Calculated properties

Calculations on the (11-20) surface of TlCrVI6 in P312 (3.5 Å film) with r2SCAN meta-GGA yield a magnetization M of 0.67 μB per atom.
Calculations on the monoclinic VBaAs<sub>2</sub>O<sub>8</sub>(100) surface in C2/m (8.2-Å-thick slab) with DFT (PBEsol) yield a magnetization M of 0.08 μB per atom.
With rev-vdW-DF2, we obtain for tetragonal CoC<sub>4</sub>N<sub>6</sub> (cobalt(II) dicyanamide) in P4<sub>2</sub>/mnm a magnetization M of 0.09 μB per atom.
With DFT (PBEsol), we obtain for MnCr3Co4Ge4 in C2/m a magnetization M of 0.80 μB per atom.
Calculations on a slab model of the (110) surface of Al<sub>2</sub>MnV (≈12 Å thick, Al → In substitution at the outermost Al sites) with BEEF-vdW (remark: doubtful) yield a magnetization M of 0.16 μB per atom.
Calculations on rhombohedral Cu<sub>2</sub>NiPd in R-3m with v2-sregTM yield a magnetization M of 0.04 μB per atom.
With HSE12s, we obtain for FePd8Cu2 in C2/m (remark: doubtful: the cells may be in different spin or electronic states, so their differences needn't come from the stated change) a magnetization M of 0.54 μB per atom.
Calculations on the tetragonal Co<sub>5</sub>ZrHf<sub>4</sub>(110) surface in P4/mmm (6.6-Å-thick slab) with r2SCAN meta-GGA (remark: doubtful) yield a magnetization M of 0.21 μB per atom.
Calculations on tetragonal PuTe<sub>2</sub> (plutonium ditelluride) in P4/nmm with DFT (PBEsol) yield a magnetization M of 1.71 μB per atom.
Calculations on tetragonal ZnPrSbO in P4/nmm with MGGAC yield a magnetization M of 0.50 μB per atom.
Calculations on the monoclinic Pd<sub>2</sub>Pt<sub>3</sub>Fe<sub>4</sub>(001) surface in C2/m (15.3-Å-thick slab) with r2SCAN meta-GGA yield a magnetization M of 1.66 μB per atom.
Calculations on the (0001) surface plane of hexagonal AmCl<sub>3</sub> (americium(III) chloride) in P6<sub>3</sub>/m (4.1-Å-thick slab) with r2SCAN meta-GGA yield a magnetization M of 1.50 μB per atom.